r2SCAN gives CaFe2Ni3 [P6/mmm] an a-axis length of 5.073 Å and a unit cell dimension c of 3.818 Å.

r2SCAN gives a (001)-oriented surface of Au2GeSb [Pmmn, orthorhombic] (14.8 Å film) (remark: doubtful) a mean density of states in a window of roughly ±0.2 eV centred on EF of 0.396 states/eV per atom.

r2SCAN predicts that a (10-11)-oriented surface of Hf10Ga6N [P-31m, trigonal] (8.7 Å film) has a surface energy γ of 2.08 J/m^2.

HSE06 predicts that a film, in (110) orientation, of LiNi2Si (about 10 Å thick, with Mg for the outermost Li) (remark: doubtful) has a mean density of states in a window of roughly ±0.2 eV centred on EF of 0.394 states/eV per atom.

AM05 predicts that In_Mg (site 3 of 3) in Mg5ZnO6 [R3, rhombohedral] (1 in 20) has a calculated maximum bandgap in the neighbourhood of the Fermi energy of 2.458 eV and a calculated E_gap (HOMO-LUMO) of 0.000 eV.

r2SCAN gives Vac_As× in Zr4AlAs [P4/mcc, tetragonal] (24-atom cell) a mean density of states in a window of roughly ±0.4 eV centred on EF of 0.765 states/eV per atom.

HSE06 predicts that the (010) surface of Mn6Ga5Al [Cmmm] (17.1 Å film) (remark: doubtful: it includes the strain energy of another functional's geometry) has a surface energy γ of 0.69 J/m^2.

r2SCAN predicts that Zr substituting for Ti in TiAuAl2 [P4/mmm] (12.5% Zr) has a mean density of states in a window of roughly ±0.4 eV centred on EF of 0.436 states/eV per atom.

HSEsol predicts that Vac_N× (site 2 of 6) in GaAl5N6 [P3m1, trigonal] (48-atom cell) (remark: doubtful) has a net μ_spin per cell of 0.500 Bohr magnetons and a largest atomic spin magnetic moment of 0.039 Bohr magnetons.

HISS gives a (010)-oriented surface of ordered SnS0.5Te0.5 [Pmc21, orthorhombic] (13.8 Å film) an ionization energy of 5.10 eV.

HSE06 predicts that Al_La× in La2Au3GaAl4 [P-4m2, tetragonal] (30-atom cell) has a mean density of states in a window of roughly ±0.4 eV centred on EF of 0.353 states/eV per atom.

r2SCAN gives Y5HfN6 [C2/m] a mean density of states in a window of roughly ±0.4 eV centred on EF of 0.122 states/eV per atom.